Calculated properties

SevenNet-l3i5 (machine-learned potential) predicts that BiNiO3 (R3c) (+1.5% biaxial strain in the (11-20) plane) has a volume of 13.0 Å³ per atom. PET-OMAD-S (machine-learned potential) gives ordered Mg<sub>0.4</sub>Zn<sub>0.6</sub>O (C2/m, monoclinic) ([010]–[100] shear strain: +3%) an energy relative to the unstrained cell of 3.034 meV/atom and a shear stress of 3.372 GPa. HSE03 predicts that BaSn3O4 (Cm) has a computed smallest direct gap of 1.233 eV. RPBE predicts that ordered Ta<sub>0.5</sub>Nb<sub>0.5</sub>C (P-6, hexagonal) has a density of states within about 0.4 eV of the Fermi level of 0.528 states/eV per atom.